AgCu3Au3In (P-6m2) by DFT-PBEsol -> density of states within about 0.2 eV of the Fermi level 0.234 states/eV per atom
alpha-molybdenum diboride (P6/mmm, #191), ε = +1% along [1-100], all other strain components zero by DFT (r2SCAN) -> density of states within about 0.2 eV of the Fermi level 0.481 states/eV per atom, mean Fermi velocity 6.631 10⁵ m/s, energy relative to the unstrained cell 1.650 meV/atom, uniaxial stress, positive in tension 6.006 GPa